Simulation summary

## KHg2InSe4 (I222), +1.5% shear strain between [100] and [010]
HSE06 hybrid DFT results
calculated band gap: 2.22 eV